Calculated properties

HSE06 run on half-Heusler TiPtGe (F-43m), Ru substituting for Ti, 1 in every 8 substituted (remark: doubtful: it includes the strain energy of another functional's geometry) finished: substitution energy = 4.15 eV
LDA run on monoclinic Sb4Te3 (C2/m), Sn substituting for Sb (site 4 of 4), 1 in every 24 substituted finished: substitution energy = -0.26 eV
HSE06+D3(BJ) run on trigonal TiP2O6F2 (P-3), Si substituting for P, 1 in every 6 substituted (remark: doubtful: it includes the strain energy of another functional's geometry) finished: substitution energy = 1.94 eV
r²SCAN run on tetragonal CoPtNiAl3 (P4/mmm), Pd substituting for Ni, 1 in every 8 substituted finished: substitution energy = -0.25 eV